Simulation summary

non-crystalline HfAl2O5, reaction Hf-O + H2 → Hf-H + H-O of one molecule with one Hf-O bond, one representative 2 Å bond, the attacked hafnium having 7 O neighbours and the leaving O having 1 Al and 2 Hf neighbours at 103° and 121° from the bond, in the reacted configuration by r²SCAN+rVV10 (remark: a learned potential made the glass; the attacked bond doesn't fully break) → distance between the attacked Hf and the leaving O 2.29 Å, interatomic distance from the attacked Hf center to the attacking H of the reacting molecule 1.83 Å, distance between the attacking H of the molecule and the transferred H 3.24 Å, distance between the leaving O and the transferred H 0.98 Å
non-crystalline HfSiO4, reaction Hf-O + HBr → Hf-Br + H-O of one molecule with one Hf-O bond, at one 1.99 Å bond picked for a low transition state, with the attacked Hf bonded to 5 O, and the leaving O to 1 Si and 1 Hf at an angle of 109° to the bond, in the product by r²SCAN+rVV10 (remark: a learned potential made the glass; other bonds change too; the attacked bond doesn't fully break) → distance between the attacked Hf and the leaving O 2.21 Å, distance between the attacked Hf and the Br of the molecule 2.64 Å, separation of the migrating hydrogen from the molecule-derived bromine 2.74 Å, distance between the leaving O and the transferred H 0.99 Å